First-principles data

cubic PtIn2(110)/tetragonal InGaSb2(100) [zincblende (110)] interface by r2SCAN+rVV10 (remark: this method failed a lab check: work of separation) -> ideal work of separation 1.30 J/m^2
cubic CaS(100)/cubic BaTe(100) interface by r2SCAN+rVV10 -> ideal work of separation 0.383 J/m^2, shortest interatomic distance across the interface 3.25 Å, interface dipole barrier -0.0643 eV
P-3m1 MgCl2(0001) on Fd-3m Ge(111) by r2SCAN+rVV10 -> ideal work of separation 0.242 J/m^2, shortest interatomic distance across the interface 3.60 Å, interface dipole barrier -0.570 eV
rhombohedral CdCl2(0001)/trigonal TiS2(0001) interface, lattice match 2 by r2SCAN+rVV10 -> ideal work of separation 0.210 J/m^2, shortest interatomic distance across the interface 3.34 Å, interface dipole barrier -0.168 eV